According to LDA, a tellurium atom occupying a bismuth lattice site (Te_Bi) in BiInRbH (space group R3m) (1 in 8) (remark: doubtful: it includes the strain energy of another functional's geometry) has a substitutional energy of -0.32 eV.
At the r2SCAN level, a neutral vacancy on the cesium sublattice (V_Cs) in RhKCs2F6 (space group Fm-3m) (40-atom cell) shows a M_tot per cell of 1 Bohr magnetons and a maximum atom-resolved spin moment of 0.168 Bohr magnetons.
According to HSE06, Zn4AuHf (space group P6/mmm) has a theoretical bandgap energy of 0.00 eV.
At the HSE06 level, the (110) Pd2Zr3Hf surface (space group P4mm) (9.3 Å film) shows an average DOS within approximately ±0.2 eV of the Fermi level of 0.524 states/eV per atom.